Calculated properties

Crystal; System; Method; Remark; Shift of the vacuum level by the adsorbate (relative to the adsorbate-free surface) [eV]
α-cristobalite SiO₂(101) slab with single (Q3) silanols at a coverage of 4.9 nm⁻²; adsorbed product of the step OH* + EtSH → SEt* + H2O, adsorbate coverage of 0.61 per nm²; r2SCAN on r2SCAN+rVV10 geometries; the product may have lower forms; -0.24
2×1-reconstructed Si(100) slab with both atoms of every dimer singly H-terminated; reacted Co(CO)3(NO) (inserted into a surface Si-Si bond), adsorbate coverage of 0.85 per nm²; r2SCAN on r2SCAN+rVV10 geometries; other products may be lower; 0.32